Simulation summary

| crystal | symmetry | method | result |
|---|---|---|---|
| RbNaMg2As2 | P4mm | hybrid DFT (HSE06) | theoretical direct band gap 1.55 eV; theoretical band gap with SOC 1.42 eV |
| Cs2Ce2US6 | C2/m | r2SCAN+rVV10 | mean atomic volume 33.4 Å^3/atom |
| Pd7InSb2 | I4/mmm | DFT (r2SCAN) | N(E_F) including spin-orbit coupling 0.29 per eV per atom |
| ScRh4B4 | P4_2/nmc | DFT (r2SCAN) | interband ε_2 at 0.5 eV 46; interband ε_2 at 0.75 eV 40; interband ε_2 at 1 eV 25; interband ε_2 at 1.25 eV 29; interband ε_2 at 1.5 eV 26; interband ε_2 at 2 eV 20 |
| Sr16Ru15O48 | P-1 | DFT (r2SCAN) | heat of formation -2.05 eV atom⁻¹ |
| CrMnCoGa | F-43m | DFT (r2SCAN) | Ga 4s electron count per atom (filled states) 1.3; centroid of the occupied Ga 4s PDOS (E_F = 0) -7.26 eV; Ga 4p electron count per atom (filled states) 2.8; centroid of the occupied Ga 4p PDOS (E_F = 0) -3.39 eV |
| Pb2MgPuO8 | Cmmm | DFT (r2SCAN) | conduction-band density-of-states effective mass 12 m_0; N_c at 300 K 1e+21 cm^-3; CB1–CB2 separation within the CBM spin channel 0.12 eV; effective mass of a hole (m*_h) 5.2 m_0; effective hole mass for density of states calculations 7.3 m_0; valence band effective density of states N_v at 300 K 5e+20 cm^-3 |
| Tl2GaCrO6 | C2/m | DFT (r2SCAN) | Tl 6s partial density of states at the Fermi level per eV per Tl atom 0.002; Tl 6p partial density of states at the Fermi level per eV per Tl atom 0.001; Ga 4s partial density of states at the Fermi level per eV per Ga atom 0.001; Ga 4p partial density of states at the Fermi level per eV per Ga atom 0.00; Cr 3d partial density of states at the Fermi level per eV per Cr atom 0.13; O 2p partial density of states at the Fermi level per eV per O atom 0.014 |
| RbNiCr2O8 | P-3 | r2SCAN+U shifted to the HSE06 gap | ordinary refractive index at 589 nm 2.60; refractive index along the c axis at 589 nm 2.31 |
| BaGa | Pnma | DFT (r2SCAN) | mean Bader charge on barium atoms 1.05 e; mean Bader charge on gallium atoms -1.05 e |
| Sc6P3TeS2 | C2/m | DFT (r2SCAN) | reflectance at a wavelength of 450 nm 32 %; reflectance at a wavelength of 550 nm 28 %; reflectance at a wavelength of 633 nm 26 %; reflectance at a wavelength of 650 nm 26 % |
| Sc3SiN | P4/mbm | DFT (r2SCAN) | closest Sc–N contact distance 2.19 Å; closest Sc–Si contact distance 2.81 Å |